Computed values

| Crystal | Symmetry | System | Method | Workfunction [eV] |
|---|---|---|---|---|
| RhPdAs (10-10) | P-62m, No. 189 | 11.1 Å film | DFT-HSE06 | 4.7 |